First-principles data

Crystal & Case & Method & Remark & Distance from the vacant site to Zr (the nearest Zr) [Å] & Distance from the vacant site to Zr (the 2nd nearest Zr) [Å] & Distance from the vacant site to Zr (the 3rd nearest Zr) [Å] & Distance from the vacant site to O (the nearest O) [Å] & Distance from the vacant site to O (the 2nd nearest O) [Å] \\
\hline
m-ZrO2 & oxygen vacancies, neutral, threefold-coordinated O site & HSE06 & a lower structure may have been missed; this charge state may not be the stable one & 2.00 & 2.05 & 2.16 & 2.47 & 2.52 \\